Calculations on Mn2Al3Si in C2 (nonmagnetic calculation) with DFT (r2SCAN) yield an average volume per atom of 12.4 Å3/atom.
Calculations on Cs2Zn2ZrSe4S in C2/m with DFT (r2SCAN) yield an average volume per atom of 29.2 Å3/atom.
Calculations on PtCu2Zn in P4/mmm with DFT (r2SCAN) yield an average volume per atom of 12.9 Å3/atom.
Calculations on CdZrSn5O13 in C2/m with hybrid DFT (HSE06) yield an average volume per atom of 12.5 Å3/atom.